Calculated properties

vacuum-separated ZrO2 (100) slab containing 6 cation planes and constructed from the non-centrosymmetric orthorhombic structure (space group Pca2_1), polar axis c, 1×2 cell, bare, doped with 1 Sn for Zr per 51 Å² cell, dopants in the second cation layer
functional: LDA on r2SCAN+rVV10 geometries
remark: not checked against measurements
solution energy (taking up rutile SnO2 and giving off monoclinic ZrO2): 0.215 eV per Sn
E_vac offset change vs. undoped film (dopant-side face − far face): 0.18 eV